Simulation summary

the reaction Mo(NH2)(PF3)4* → Mo(NH2)(PF3)3* + PF3* on Mo/N-terminated β-Mo2N(001)
functional: RPBE//rev-vdW-DF2
remark: this method puts whole depositions too far uphill
reaction energy for separately adsorbed reactants and products: -1.10 eV

bulk Y2O3 (Ia-3), etch reaction 1/2 Y2O3(s) + 3 HCl(g) + DME(g) → YCl3(DME)(g) + 1.5 H2O(g) (DME = 1,2-dimethoxyethane)
functional: RPBE//r²SCAN+rVV10
remark: only r2SCAN+rVV10 has a lab check's verdict
overall ΔE per removed atom: -1.11 eV

gaseous Co(CO)2(NO)(N2), name: dicarbonyl(dinitrogen)(nitrosyl)cobalt
functional: G0W0@ωB97X-D3(BJ)//ωB97X-D3(BJ)
remark: not checked against measurements; spin-contaminated
negative of the energy of occupied level 13 relative to vacuum, counted from the highest, degenerate levels grouped: 16.5 eV
negative of the energy of occupied level 14 relative to vacuum, counted from the highest, degenerate levels grouped: 16.5 eV
negative of the energy of occupied level 15 relative to vacuum, counted from the highest, degenerate levels grouped: 17.0 eV
negative of the energy of occupied level 16 relative to vacuum, counted from the highest, degenerate levels grouped: 17.1 eV
negative of the energy of occupied level 17 relative to vacuum, counted from the highest, degenerate levels grouped: 17.3 eV
negative of the energy of occupied level 18 relative to vacuum, counted from the highest, degenerate levels grouped: 19.3 eV

amorphous InGaZnO_x (In/Ga/Zn molar ratio 1/1/2), Zn atom (bonded to 4 O; 3.50 Å from the defect) at an O vacancy holding one H (charge +1; as H on metal; the missing O was bonded to 2 In and 2 Zn; nearest metals Zn at 1.7 Å, In at 2.2 Å, In at 2.5 Å, Zn at 2.7 Å and Ga at 3.2 Å)
functional: LAK on r²SCAN geometries
remark: such values missed their lab check; a learned potential made the glass
⁶⁷Zn quadrupolar coupling constant C_Q: -25.7 MHz